Computed values

Compound & Space group & Method & Result \\
\hline
Al$_{28}$MgO$_{42}$ & P3, no. 143 & r2SCAN & theoretical energy gap 3.81 eV \\
Ba$_2$IrO$_6$ & Fm$\bar{3}$m, no. 225 & r2SCAN & mass per unit volume 6.84 g/cm^3; formation energy with respect to competing phases 93 meV per atom; crystal binding energy relative to isolated atoms 4.88 eV per atom; density of states at the Fermi level 0.47 per eV per atom \\
LuZr2TaPbC3 & P63mc & r2SCAN & average volume per atom 15.6 Å³/atom \\
Mg$_9$P$_{20}$PdSi$_{10}$ & P1, no. 1 & r2SCAN & mass per unit volume 2.45 g/cm^3; formation energy with respect to competing phases 60 meV per atom; crystal binding energy relative to isolated atoms 3.80 eV per atom \\